Calculated properties

- SnSbTe3 (space group P21/m), sheet, 1 layer: DFT (LDA) (remark: doubtful: it includes the strain energy of another functional's geometry) energy of formation -0.08 eV/atom
- aluminum indium oxide AlIn₃O₄ (space group #38): DFT (r2SCAN) energy of formation -1.84 eV/atom
- tantalum vanadium gallium carbide TaV₃Ga₂C₂ (space group #156): vdW-DF2 (remark: doubtful: it includes the strain energy of another functional's geometry) energy of formation -0.36 eV/atom
- Ti5NbIr6 (space group Immm): hybrid DFT (HSE06) (remark: doubtful: it includes the strain energy of another functional's geometry) energy of formation -1.02 eV/atom
- CrTiZrN3 (space group I4mm): PET-OMat-S (machine-learned potential) energy of formation -1.29 eV/atom
- zirconium oxide Zr₅O₈ (space group #166): DFT (r2SCAN) energy of formation -3.23 eV/atom
- sodium lutetium oxide NaLuO₂ (space group #166): r²SCAN+rVV10 energy of formation -3.12 eV/atom
- intermetallic MoIr₅RhGa (space group #47): DFT (r2SCAN) energy of formation -0.30 eV/atom